First-principles data

Q: What does HSE06 on r2SCAN geometries give for an O atom (bonded to 4 In; 3.93 Å from the defect) at interstitial H (charge +1; as a hydroxyl; nearest metals In at 2.4 Å, In at 2.5 Å, Ga at 2.6 Å, In at 2.8 Å and In at 3.0 Å) in amorphous oxide with a metal composition of In:Ga:Zn = 2:1:1 (remark: such values missed their lab check; a learned potential made the glass; the sign means little, as η is near 1)?
A: The quadrupole coupling C_Q of ¹⁷O is 2.06 MHz.

Q: What does LAK on r2SCAN geometries give for an O atom (bonded to 1 In, 1 Ga and 1 Zn; 2.84 Å from the defect) at an O vacancy holding one H (charge -1; as H on metal; the missing O was bonded to 1 In, 1 Ga and 2 Zn; nearest metals Ga at 1.9 Å, Zn at 2.4 Å, Zn at 2.5 Å, In at 2.9 Å and Ga at 3.4 Å) in amorphous phase of InGaZnO4 (270 K/ps quench) (remark: such values missed their lab check; a learned potential made the glass; it may ionize in a larger cell; metals trap two of the electrons, and in HSE06 such forms are almost never as stable as charge +1)?
A: The quadrupole coupling C_Q of ¹⁷O is 4.63 MHz.

Task: estimate the LAK on r2SCAN geometries result for an O atom (bonded to 1 In and 2 Ga; 2.87 Å from the defect) at interstitial H (charge +1; as a hydroxyl; nearest metals In at 2.8 Å, Ga at 2.9 Å, In at 2.9 Å, In at 3.1 Å and In at 3.1 Å) in amorphous indium-gallium oxide (3:1 In:Ga) (remark: such values missed their lab check; a learned potential made the glass; includes a lasting rearrangement of the glass).
Answer: quadrupole coupling C_Q of ¹⁷O 5.22 MHz

Task: estimate the DFT (r2SCAN) result for an O atom (bonded to 1 In and 2 Zn at 1.88 to 2.08 Å) in amorphous oxide with a metal composition of In:Ga:Zn = 1:1:2 (defect-free, melt-quenched sample 3) (remark: such values missed their lab check; a learned potential made the glass).
Answer: quadrupole coupling C_Q of ¹⁷O 4.40 MHz and field-gradient asymmetry η 0.54

Q: What does LAK on r2SCAN geometries give for an O atom (bonded to 3 In and 1 Zn; 3.87 Å from the defect) at interstitial H (charge +1; as a hydroxyl; nearest metals In at 2.6 Å, In at 2.6 Å, Zn at 2.7 Å, Zn at 2.8 Å and Zn at 3.0 Å) in amorphous In-Zn oxide (In:Zn = 2:1) (remark: such values missed their lab check; a learned potential made the glass; includes a lasting rearrangement of the glass; the sign means little, as η is near 1)?
A: The quadrupole coupling C_Q of ¹⁷O is -2.88 MHz.

Q: What does DFT (r2SCAN) give for an O atom (bonded to 1 Ga and 2 Zn; 3.27 Å from the defect) at an O vacancy holding two H (charge 0; as two H on metals; the missing O was bonded to 1 Ga and 3 Zn; nearest metals Ga at 1.9 Å, Zn at 2.0 Å, Zn at 2.0 Å, Zn at 2.3 Å and Ga at 3.4 Å) in amorphous In-Ga-Zn oxide (In:Ga:Zn = 1:3:6) (remark: such values missed their lab check; a learned potential made the glass; the sign means little, as η is near 1)?
A: The quadrupole coupling C_Q of ¹⁷O is 4.62 MHz and the field-gradient asymmetry η is 0.91.

Q: What does LAK on r2SCAN geometries give for an O atom (bonded to 2 Ga and 1 Zn; 3.15 Å from the defect) at an O vacancy (charge +2; the missing O was bonded to 2 In and 1 Zn; nearest metals In at 2.2 Å, In at 2.5 Å, Zn at 2.7 Å, Ga at 3.4 Å and Ga at 3.5 Å) in amorphous In-Ga-Zn oxide (In:Ga:Zn = 1:3:2) (remark: such values missed their lab check; a learned potential made the glass; includes a lasting rearrangement of the glass)?
A: The quadrupole coupling C_Q of ¹⁷O is -4.61 MHz.

Q: What does HSE06 on r2SCAN geometries give for an O atom (bonded to 2 In and 1 Zn at 1.89 to 2.10 Å) in amorphous oxide with a metal composition of In:Ga:Zn = 4:2:3 (defect-free, melt-quenched sample 1) (remark: such values missed their lab check; a learned potential made the glass)?
A: The quadrupole coupling C_Q of ¹⁷O is 6.34 MHz.

Q: What does LAK on r2SCAN geometries give for an O atom (bonded to 1 Ga and 2 Zn; to 1 In, 1 Ga and 2 Zn without the defect; 1.51 Å from the defect) at interstitial H (charge -1; as a hydroxyl; nearest metals Zn at 2.5 Å, Ga at 2.6 Å, Zn at 2.6 Å, Zn at 2.6 Å and In at 2.7 Å) in amorphous In-Ga-Zn oxide (In:Ga:Zn = 3:1:2) (remark: such values missed their lab check; a learned potential made the glass; it may ionize in a larger cell; metals trap two of the electrons, and in HSE06 such forms are almost never as stable as charge +1; includes a lasting rearrangement of the glass; the sign means little, as η is near 1)?
A: The quadrupole coupling C_Q of ¹⁷O is -2.93 MHz.

Task: estimate the HSE06 on r2SCAN geometries result for an O atom (bonded to 2 In and 2 Ga at 1.85 to 2.34 Å) in amorphous In-Ga oxide (In:Ga = 1:1) (defect-free, quenched sample 2) (remark: such values missed their lab check; a learned potential made the glass).
Answer: quadrupole coupling C_Q of ¹⁷O 4.19 MHz

Q: What does LAK on r2SCAN geometries give for an O atom (bonded to 2 In and 2 Zn; 3.28 Å from the defect) at interstitial H (charge -1; as a hydroxyl; nearest metals Zn at 2.5 Å, Zn at 2.6 Å, Zn at 2.6 Å, In at 2.9 Å and In at 2.9 Å) in amorphous oxide with a metal composition of In:Ga:Zn = 5:1:3 (remark: such values missed their lab check; a learned potential made the glass; metals trap two of the electrons, and in HSE06 such forms are almost never as stable as charge +1; includes a lasting rearrangement of the glass; the sign means little, as η is near 1)?
A: The quadrupole coupling C_Q of ¹⁷O is -1.72 MHz.

Task: estimate the LAK on r2SCAN geometries result for an O atom (bonded to 1 In, 1 Ga and 1 Zn; 3.81 Å from the defect) at an O vacancy holding two H (charge 0; as two H on metals; the missing O was bonded to 1 In, 2 Ga and 1 Zn; nearest metals Ga at 1.8 Å, Ga at 2.1 Å, In at 2.1 Å, Zn at 2.6 Å and Zn at 3.6 Å) in amorphous oxide with a metal composition of In:Ga:Zn = 1:2:1 (remark: such values missed their lab check; a learned potential made the glass; the sign means little, as η is near 1).
Answer: quadrupole coupling C_Q of ¹⁷O -3.95 MHz